Simulation summary

Crystal  Symmetry  Case  Functional  Isotropic ¹³C hyperfine coupling a [MHz]  Axial ¹³C hyperfine coupling b (A∥ = a + 2b) [MHz]  Net spin on the atom (in its Voronoi cell) [electrons]
4H-silicon carbide  No. 186  Si vacancy (V_{Si}), 4H polytype, charge -1, spin 3/2, on the hexagonal site of Si, about C3v symmetry, nucleus: C with 3 Si at 1.83 Å, with the most spin, mean of 4 alike  DD-PBE0 on HSE06 geometries  41.9  17.1  0.588